r2SCAN+rVV10 gives As_Fe in FeSn2 (space group Fmmm, orthorhombic) (1 out of 12) (remark: doubtful: it includes the strain energy of another functional's geometry) a substitution energy of 1.82 eV.
SevenNet-l3i5 (machine-learned potential) predicts that Pb_Tl in CaTl2O4 (space group Cmcm, orthorhombic) (1 out of 12) has a substitution energy of -0.74 eV.
DFT-PBEsol gives P substituting for Si (site 1 of 4) in Ge2Si (space group Pmm2) (1 in 16) (remark: doubtful) a substitution energy of 0.38 eV.
AM05 predicts that As substituting for Si in Ir2Si (space group Pnma) (1 in 8) (remark: doubtful: it includes the strain energy of another functional's geometry) has a substitution energy of 2.04 eV.
mBEEF predicts that As_Sn in Ag2Sn (space group C2/m, monoclinic) (1 out of 12) (remark: doubtful: it includes the strain energy of another functional's geometry) has a substitution energy of 0.29 eV.
r2SCAN+rVV10 gives Cl_S in Zn4SSe3 (space group P-43m, cubic) (1 out of 4) a substitution energy of 1.80 eV.
r2SCAN+rVV10 predicts that Nb_W (site 3 of 3) in TaW3S4Se4 (space group Pm, monoclinic) (1 out of 6) has a substitution energy of -1.00 eV.
OFR2 predicts that Hf_Ta in TaW7 (space group Pm-3, cubic) (1 out of 8) (remark: doubtful: it includes the strain energy of another functional's geometry) has a substitution energy of 0.68 eV.
PET-OMat-S (machine-learned potential) gives Na substituting for Li in LiSr2SiO4F (space group P21/m) (1 in 4) a substitution energy of 0.84 eV.
DFT-PBEsol predicts that Ru_Ti in TiCu2Al (space group Fm-3m, cubic) (1 out of 8) has a substitution energy of 1.82 eV.
optB86b-vdW predicts that Li_Pt in Cu3Au-type TiPt3 (1 out of 24) (remark: doubtful: it includes the strain energy of another functional's geometry) has a substitution energy of 0.51 eV.
DFT-HSE06 gives Al_Si (4-fold site) in SrRuSi3 (space group I4mm, tetragonal) (1 out of 27) a substitution energy of 0.10 eV.
r2SCAN+SOC predicts that Sb_P (9-fold site) in MgCo6P4 (space group P-6m2, hexagonal) (1 out of 12) (remark: doubtful: it includes the strain energy of another functional's geometry) has a substitution energy of 3.28 eV.
optB88-vdW gives Mg_Bi (site 1 of 2) in Bi3Se4 (space group R-3m, rhombohedral) (1 out of 12) (remark: doubtful: it includes the strain energy of another functional's geometry) a substitution energy of -2.12 eV.
SevenNet-0 (machine-learned potential) gives La_Ti in MoSi2-type Ti2Pd (space group I4/mmm, tetragonal) (1 out of 18) a substitution energy of 1.30 eV.
r2SCAN+D3(BJ) gives Sb_Zn (next to 4 Te) in Zn5STe4 (space group Cm, monoclinic) (1 out of 25) (remark: doubtful: it includes the strain energy of another functional's geometry) a substitution energy of 2.99 eV.
vdW-DF-cx gives Ag_Ca in Ca2TeF2 (space group I4/mmm, tetragonal) (1 out of 10) (remark: doubtful: it includes the strain energy of another functional's geometry) a substitution energy of 4.57 eV.
PET-MAD-S 1.6 (machine-learned potential) gives Cd substituting for In (site 1 of 2) in CaIn6Sn (space group P4/mmm) (1 in 24) a substitution energy of 0.14 eV.
MACE-MPA-0 (machine-learned potential) gives P_N in Hf4BN2 (space group Cmcm, orthorhombic) (1 out of 12) a substitution energy of 2.17 eV.
DFT-HSE06 gives Au substituting for Ru in Ta2CrRu (space group Fm-3m) (1 in 8) a substitution energy of 2.77 eV.
DFT-PBEsol gives Zn_Al in Hf4AlGe7 (space group C2, monoclinic) (1 out of 4) a substitution energy of 0.36 eV.
PET-OMat-S (machine-learned potential) predicts that Ga_Sn in ζ-Cu10Sn3 (space group P6_3/m, hexagonal) (1 out of 6) has a substitution energy of -0.22 eV.
DFT-r2SCAN predicts that Cl substituting for C in Nb2GaC MAX phase (space group P63/mmc) (1 in 8) (remark: doubtful: the cell may not be fully relaxed) has a substitution energy of 3.94 eV.
DFT-PBEsol gives Ag_Au in MgScPtAu (space group F-43m, cubic) (1 out of 16) a substitution energy of 0.76 eV.